Calculated properties

We ran LDA on PbTiO3 (perovskite) ((110) film at -2% biaxial strain, space group Pm, pseudocubic axes a ≤ b, single domain at 0 K and fixed strain) (remark: the same calculation in r2SCAN+rVV10 missed its lab check; the cell is polar, so this may be a frozen ferroelectric's response; one mode may be slightly unstable; r2SCAN+rVV10 missed a lab check of how strain shifts anatase's soft mode) and found that its polarisation response to a 1 MV/cm field normal to the film, in the more polarisable sense is 4.13 μC/cm² and its energy stored per unit volume at a through-thickness field of 1 MV/cm of the softer polarity is 2.14 J/cm³.